First-principles data

Formula & Case & Theory & Remark & Result \\
\hline
antipolar orthorhombic (Pbca) HfO2 with Al on 6.25% of the cation sites and compensating vacancies on 1.56% of the O sites & clamped to the polar phase's (111) plane at +2% biaxial strain, in its own lowest orientation, one quasi-random Hf30Al2O63 cell & r2SCAN+rVV10 & - & volume per cation site 33.29 Å³; mean in-plane stress (positive if tensile) 7.4 GPa \\
tetragonal (P42/nmc) ZrO2 co-doped with 12.5 at.% La and 12.5 at.% Ta (cation basis) & zero stress, one Zr24La4Ta4O64 special quasirandom structure (SQS) & r2SCAN+rVV10 & - & volume per cation site 34.95 Å³ \\
wurtzite AlN alloyed with B at 16.7% of the cation sites & no applied stress, one quasirandom Al40B8N48 supercell, single-domain homogeneous reversal by way of the h-BN-type structure & r2SCAN+rVV10 & - & volume per cation site (at the transition state) 18.98 Å³; c/a ratio (at the transition state) 1.439; theoretical band gap (at the transition state) 3.6 eV \\
Ce-alloyed polar Pca2₁ HfO2 with Ce on 6.25% of cation sites & uniform switching with polar-spacer interchange, (111) film, ε_biax = 0%, one quasirandom Hf30Ce2O64 cell & r2SCAN+rVV10 & another path to the same state is lower & volume per cation site (at the transition state) 35.22 Å³; theoretical band gap (at the transition state) 2.5 eV \\
wurtzite GaN alloyed with B at 4.17% of the cation sites & (0001) film, biaxial strain ε = 0%, one quasi-random cation arrangement in a Ga46B2N48 cell & r2SCAN+rVV10 & - & volume per cation site 22.07 Å³; c/a ratio 1.629; mean internal parameter u 0.3766; mean in-plane stress (positive if tensile) 0.0 GPa \\
wurtzite Al0.67Sc0.33N with Y on 8.33% of the cation sites & stress-free, one quasi-random Al28Sc16Y4N48 cell, uniform polarization reversal through the layered hexagonal structure & r2SCAN+rVV10 & - & volume per cation site (at the transition state) 23.07 Å³; c/a ratio (at the transition state) 1.262; theoretical band gap (at the transition state) 1.6 eV \\
Sn-alloyed polar Pca2₁ ZrO2 with Sn on 18.8% of cation sites & zero stress, one Zr26Sn6O64 SQS supercell, best unconstrained minimum-energy path found for switching 32 f.u. & r2SCAN+rVV10 & - & volume per cation site (at the transition state) 34.24 Å³; theoretical band gap (at the transition state) 4.3 eV \\
vacancy-compensated Si-doped zinc-blende Al0.67Sc0.33N (Si on 18.8% and vacancies on 6.25% of cation sites) & zero stress, one Al20Sc16Si9N48 special quasirandom structure (SQS) & r2SCAN+rVV10 & - & volume per cation site 22.64 Å³ \\
aluminum-doped Hf0.5Zr0.5O2 in the polar Pca2_1 phase, Al on 6.25% of cation sites with compensating V_O on 1.56% of O sites & epitaxial constraint: polar phase (001), biaxial strain -2%, orientation of lowest energy for this phase, 1 SQS, Hf15Zr15Al2O63 & r2SCAN+rVV10 & - & volume per cation site 33.20 Å³; mean in-plane stress (positive if tensile) -0.4 GPa \\
wurtzite Al0.67Sc0.33N alloyed with Lu at 8.33% of the cation sites & no applied stress, one quasirandom Al28Sc16Lu4N48 supercell, single-domain homogeneous reversal by way of the h-BN-type structure & r2SCAN+rVV10 & - & volume per cation site (at the transition state) 22.88 Å³; c/a ratio (at the transition state) 1.272; theoretical band gap (at the transition state) 1.7 eV \\
tetragonal (P42/nmc) HfO2 co-doped with 6.25 at.% Y and 6.25 at.% Nb (cation basis) & zero stress, one Hf28Y2Nb2O64 special quasirandom structure (SQS) & r2SCAN+rVV10 & - & volume per cation site 33.33 Å³ \\
Sc-doped layered hexagonal GaN (8.33% of cation sites, layers held flat) & zero stress, one Ga44Sc4N48 special quasirandom structure (SQS) & r2SCAN+rVV10 & - & volume per cation site 22.47 Å³; c/a ratio 1.394 \\
wurtzite Ga0.75Sc0.25N with Y on 8.33% of the cation sites & stress-free, one quasi-random Ga32Sc12Y4N48 cell & r2SCAN+rVV10 & - & volume per cation site 24.92 Å³; c/a ratio 1.563; mean internal parameter u 0.3889 \\
w-AlN:(Si,C) with Si substituting 4.17% of cations and C substituting 4.17% of anions & zero stress, one Al46Si2C2N46 special quasirandom structure (SQS) & r2SCAN+rVV10 & - & volume per cation site 20.75 Å³; c/a ratio 1.603; mean internal parameter u 0.3817 \\
zinc blende AlN doped with 8.33% Ga on the cation sites & zero stress, one Al44Ga4N48 special quasirandom structure (SQS) & r2SCAN+rVV10 & - & volume per cation site 20.94 Å³ \\
tetragonal (P42/nmc) HfO2 with Ti on 18.8% of the cation sites & stress-free, one quasi-random Hf26Ti6O64 cell & r2SCAN+rVV10 & the tetragonal cell is distorted, and is tetragonal only on average & volume per cation site 32.83 Å³ \\
polar orthorhombic (Pca21) ZrO2 with Sb on 6.25% of the cation sites and compensating vacancies on 1.56% of the O sites & stress-free, one quasi-random Zr30Sb2O63 cell, lowest unconstrained path found for polarization reversal in 32 formula units & r2SCAN+rVV10 & - & volume per cation site (at the transition state) 34.28 Å³; theoretical band gap (at the transition state) 2.9 eV \\
monoclinic (P21/c) ZrO2 with La on 6.25% of the cation sites and Nb on 6.25% of the cation sites & clamped to the polar phase's (001) plane at 0% biaxial strain, in its own lowest orientation, one quasi-random Zr28La2Nb2O64 cell & r2SCAN+rVV10 & - & volume per cation site 35.30 Å³; mean in-plane stress (positive if tensile) -0.7 GPa \\
wurtzite GaN alloyed with Sb at 4.17% of the cation sites & zero stress, one Ga46Sb2N48 special quasirandom structure (SQS) & r2SCAN+rVV10 & - & volume per cation site 23.06 Å³; c/a ratio 1.635; mean internal parameter u 0.3785 \\
Si-alloyed polar Pca2₁ HfO2 with Si on 6.25% of cation sites & (001) film, -2% biaxial strain, one Hf30Si2O64 SQS, lowest-barrier unconstrained switching path found, 32 f.u. & r2SCAN+rVV10 & the saddle is unconfirmed & volume per cation site (at the transition state) 32.15 Å³; theoretical band gap (at the transition state) 4.9 eV \\
scandium-doped ZrO2 in the polar Pca2_1 phase, Sc on 6.25% of cation sites with compensating V_O on 1.56% of O sites & uniform switching with polar-spacer interchange, (001) film, ε_biax = +2%, one quasirandom Zr30Sc2O63 cell & r2SCAN+rVV10 & - & volume per cation site (at the transition state) 35.09 Å³; theoretical band gap (at the transition state) 4.0 eV \\
polar orthorhombic (Pca21) HfO2 & (011) film at 0% biaxial strain, uniform polarization reversal with oxygen crossing the cation planes, through Pbcm & r2SCAN+rVV10 & - & volume per cation site (at the transition state) 32.28 Å³; theoretical band gap (at the transition state) 5.0 eV \\
wurtzite Al0.67Sc0.33N alloyed with Lu at 16.7% of the cation sites & zero stress, one Al24Sc16Lu8N48 special quasirandom structure (SQS) & r2SCAN+rVV10 & - & volume per cation site 24.68 Å³; c/a ratio 1.464; mean internal parameter u 0.4100 \\
Ge-substituted Hf0.5Zr0.5O2 in the antipolar orthorhombic Pbca structure (3.12% of cation sites) with uncompensated vacancies on 1.56% of the O sublattice & zero stress, one Zr16Hf15GeO63 special quasirandom structure (SQS) & r2SCAN+rVV10 & - & volume per cation site 33.38 Å³ \\